Calculated properties

an IrSi (101)/PbSe (100) stack was studied in r2SCAN+rVV10 with HSE06 band edges (remark: this method failed a lab check: a barrier's change between two metals on one substrate), where its n-type SBH equals 0.03 eV and its p-type SBH equals 0.13 eV.

Within r2SCAN, GaN with an a-Sc$_{0.9}$Ti$_{0.1}$O$_{1.55}$ overlayer (remark: a learned potential made the glass) is found to have a volumetric mass density of the gate dielectric of 3.696 g cm⁻³ and an optical permittivity of the dielectric of 4.260.

Within HSE06 with spin–orbit coupling, In0.5Al0.5P/Ge on GaAs(110) (remark: this method failed a lab check: barrier for electrons) is found to have a conduction band offset E$_{c}$(second layer) − E$_{c}$(first layer) of -0.197 eV.

Within r2SCAN with spin–orbit coupling, Fe$_{5}$NiPt$_{6}$ (space group Cmmm, orthorhombic) is found to have a Ni orbital magnetic moment (spin quantization axis along c) of 0.044 μB and a m$_{orb}$(Ni) for M ∥ b of 0.042 μB.

PtBeSi (space group Pnma) was studied in r2SCAN, where its platinum electric field gradient (V$_{zz}$) equals 11.1 ×10²¹ V/m² and its EFG asymmetry (Pt) equals 1.

TiNi4Pt (space group P6/mmm) was studied in r2SCAN (remark: The state that began with all its spins parallel has moments of quite other sizes, and lies 0.61 meV per spin above this order in r2SCAN, which is far more than in the model. So its spins don't follow the model, and none of these values can be relied on), where its T$_{CW}$ equals 396 K.

Positive charge carriers (holes) in LaAuSb$_{2}$ (space group P4/nmm, tetragonal) was studied in HSE06 with spin–orbit coupling, where its Seebeck coefficient (1e+18 cm⁻³ doping, 300 K) equals -12 μV/K, its Seebeck coefficient (1e+19 cm⁻³ doping, 300 K) equals -12 μV/K and its Seebeck coefficient (1e+20 cm⁻³ doping, 300 K) equals -14 μV/K.

The 197Au Mössbauer effect in Ba$_{2}$Pd$_{6}$AuSi (space group C2/m, monoclinic) was studied in r2SCAN, where its gold quadrupole splitting Δ equals -3.99 mm/s, its gold electric field gradient (V$_{zz}$) equals -37.3 ×10²¹ V/m² and its EFG asymmetry (Au) equals 0.25.

A neutral missing In atom in ordered InAs$_{0.25}$P$_{0.75}$ (space group P$\bar{4}$3m, cubic) (at the In-rich extreme) was studied in r2SCAN+rVV10 (remark: ends as As on In's site beside a vacancy of As), where its E$_{form}$ equals 3.80 eV.

ScCoRuAl (space group F-43m) was studied in r2SCAN with spin–orbit coupling, where its magnetic anisotropy energy density equals 0.33 MJ/m³ and its magnetocrystalline anisotropy energy equals 0.12 meV per magnetic atom.

GeAs$_{4}$Te$_{7}$ (space group P$\bar{3}$m1, trigonal) was studied in GW (G0W0 from r2SCAN), where its theoretical E$_{gap}$ equals 0.47 eV.

Within r2SCAN with spin–orbit coupling, ScHf$_{3}$Co$_{4}$ (space group Pmmm, orthorhombic) is found to have a Sc orbital magnetic moment (spin quantization axis along c) of -0.009 μB and an orbital magnetic moment of scandium with spins along the a axis of -0.015 μB.

Y2MnRh3 (space group R-3m) was studied in r2SCAN with spin–orbit coupling, where its magnetic anisotropy energy density equals 0.27 MJ/m³ and its magnetocrystalline anisotropy energy equals 0.18 meV per magnetic atom.

Within GW (G0W0 from r2SCAN), LiInRh4O8 (space group F-43m) is found to have a theoretical minimum direct energy gap of 1.94 eV, a theoretical band gap including spin-orbit coupling of 1.95 eV and a theoretical smallest same-k valence-to-conduction gap with SOC of 1.95 eV.

Zr$_{2}$CoNi$_{3}$Si$_{4}$ (space group P$\bar{4}$m2, tetragonal) was studied in r2SCAN with spin–orbit coupling, where its magnetic anisotropy energy density equals -0.043 MJ/m³ and its magnetocrystalline anisotropy energy equals -0.036 meV per magnetic atom.

Within r2SCAN, a neutral missing Cr atom in thiospinel MnCr$_{2}$S$_{4}$ (at the Cr-rich extreme) (remark: ends as Mn on Cr's site beside a vacancy of Mn) is found to have a total moment difference (final − initial) of 4 μB.